Calculated properties

B1 Cu1 Hg2 Se4 in I-4, No. 82
functional: hybrid DFT (HSE06)
calculated smallest direct gap: 0.768 eV
hole mass (harmonic mean over directions): 0.186 m_e

Cu1 Ge1 In1 S4 in I-4, No. 82
functional: DFT-PBEsol
lowest optical phonon at the zone centre (negative if imaginary): 83.86 cm⁻¹

In1 Mg1 Pt2 in I4/mmm, No. 139, ε_biax = +3% in the (001) plane
functional: SevenNet-l3i5 (machine-learned potential)
lowest optical phonon at the zone centre (negative if imaginary): 89.78 cm⁻¹

Be1 Ge1 Sb2 in I-42d, No. 122
functional: revTPSS
remark: doubtful: the gap is so narrow that the bands may be crossed or inverted
calculated band gap: 0.0 eV

Os1 Re7 in P-6m2, No. 187
functional: PET-OMAD-S (machine-learned potential)
volume: 14 Å³/atom

Sn3 V1 in I4/mmm, No. 139
functional: AM05
density of states within about 0.2 eV of the Fermi level: 0.884 states/eV per atom
mean Fermi velocity: 3.852 10⁵ m/s
spin polarisation near the Fermi level: 41.84 %

Mg3 S2 Te2 Zn1 in C2, No. 5
functional: hybrid DFT (HSE06)
remark: doubtful: it includes the strain energy of another functional's geometry
energy of mixing from Mg2STe and Zn2STe in the I-42d structure: 6.175 meV/atom

B2 Re1 in R-3m, No. 166
functional: DFT (LDA)
calculated band gap: 0.0 eV

Ag1 Ga1 Mg1 Se3 in Cm, No. 8
functional: DFT-PBEsol
shear modulus (Hill average): 14.95 GPa
Young's modulus (Hill average): 41.08 GPa
Poisson's ratio (Hill average): 0.374
longitudinal speed of sound in a polycrystal: 3.907 km/s
transverse speed of sound in a polycrystal: 1.754 km/s

Al3 In2 N5 in I-4m2, No. 119
functional: DFT-PBEsol
lowest optical phonon at the zone centre (negative if imaginary): 91.57 cm⁻¹
mean lattice thermal conductivity at 300 K: 80.85 W/(m K)
lattice thermal conductivity across the c axis at 300 K: 101.1 W/(m K)
mean lattice thermal conductivity at 300 K with a single isotope of each element: 81.47 W/(m K)

La1 Lu1 O6 Si1 Zn1 in R3, No. 146
functional: hybrid DFT (HSE06)
calculated band gap: 6.2 eV

Cd1 S2 Zn1 in Pmn2₁, No. 31
functional: DFT-PBEsol
remark: without LO-TO splitting
highest zone-center phonon frequency: 320 cm-1